DFT results

## gas-phase dissociation ScPhCl2⁻ (rearranged) → ScPhCl + Cl⁻
ωB97M-V//ωB97X-D3(BJ) results
remark: not checked against measurements
ΔE of dissociation at 0 K: 3.19 eV

## gas-phase dissociation Si(OMe)3(Me-amd)⁺ → Si(OMe)2(Me-amd)⁺ + OCH3, Me-amd: N,N'-dimethylacetamidinato
ωB97M-V//ωB97X-D3(BJ) results
remark: not checked against measurements
ΔE of dissociation at 0 K: 1.40 eV

## gas-phase dissociation Cu(nacnac)(N2)⁺ → Cu(N2) + nacnac⁺ (rearranged), nacnac: N,N'-dimethyl-2,4-pentanediiminato
ωB97M-V//ωB97X-D3(BJ) results
remark: not checked against measurements; a ligand is only loosely held, with no true bond
ΔE of dissociation at 0 K: 1.88 eV

## gas-phase dissociation Co(CO)2(NO)(SMe2)⁺ → Co(CO)(NO)(SMe2) + CO⁺
ωB97M-V//ωB97X-D3(BJ) results
remark: not checked against measurements; spin-contaminated
ΔE of dissociation at 0 K: 8.60 eV

## the gas-phase dissociation Sc(NH2)(NEtMe)2⁺ (rearranged) → Sc(NEtMe)2 + NH2⁺
ωB97M-V//ωB97X-D3(BJ) results
remark: not checked against measurements
ΔE of dissociation at 0 K: 8.63 eV

## the gas-phase dissociation Ti(NHMe)(NMe2)3⁻ → Ti(NMe2)3 + NHMe⁻
ωB97M-V//ωB97X-D3(BJ) results
remark: not checked against measurements
ΔE of dissociation at 0 K: 3.55 eV

## gas-phase dissociation Co(vtms)(CO)(NO)⁻ → Co(CO)(NO)⁻ + SiMe3(vinyl), vtms: vinyltrimethylsilane
ωB97M-V//ωB97X-D3(BJ) results
remark: not checked against measurements; the double hybrid and the other functionals disagree; spin-contaminated
ΔE of dissociation at 0 K: 0.95 eV

## gas-phase dissociation BMe2(SiMe3)⁺ → BMe(SiMe3) + CH3⁺
ωB97M-V//ωB97X-D3(BJ) results
remark: not checked against measurements
ΔE of dissociation at 0 K: 6.10 eV

## the gas-phase dissociation La(NHMe)3⁺ (rearranged) → La(NHMe)2 + NHMe⁺ (rearranged)
ωB97M-V//ωB97X-D3(BJ) results
remark: not checked against measurements
ΔE of dissociation at 0 K: 2.75 eV

## SeH(NiPr₂)⁺ → Se(NiPr₂)⁺ + H (gas phase)
ωB97M-V//ωB97X-D3(BJ) results
remark: not checked against measurements; the ion is at best metastable
ΔE of dissociation at 0 K: 2.70 eV

## gas-phase dissociation WCl5(OtBu)⁺ → WCl4(OtBu)⁺ + Cl
ωB97M-V//ωB97X-D3(BJ) results
remark: not checked against measurements; the ion is at best metastable
ΔE of dissociation at 0 K: 0.59 eV

## the gas-phase dissociation InCl2(dmae)⁺ (rearranged) → InCl2 + dmae⁺ (rearranged), dmae: 2-dimethylaminoethoxo
ωB97M-V//ωB97X-D3(BJ) results
remark: not checked against measurements
ΔE of dissociation at 0 K: 0.10 eV

## gas-phase dissociation Cr(CO)5(SMe2)⁻ (in loosely held pieces) → Cr(CO)4(SMe2)⁻ + CO
ωB97M-V//ωB97X-D3(BJ) results
remark: not checked against measurements
ΔE of dissociation at 0 K: 1.10 eV

## gas-phase dissociation MoCl4(thf)2⁻ → MoCl3(thf)2⁻ + Cl, thf: tetrahydrofuran
ωB97M-V//ωB97X-D3(BJ) results
remark: not checked against measurements
ΔE of dissociation at 0 K: 4.29 eV

## gas-phase dissociation Mg(EtCp)(OH)⁺ → Mg(EtCp)⁺ + OH
ωB97M-V//ωB97X-D3(BJ) results
remark: not checked against measurements
ΔE of dissociation at 0 K: 2.91 eV

## gas-phase dissociation AlMe2(NC4H8)⁺ → AlMe(NC4H8) + CH3⁺, ligand: pyrrolidino
ωB97M-V//ωB97X-D3(BJ) results
remark: not checked against measurements
ΔE of dissociation at 0 K: 6.02 eV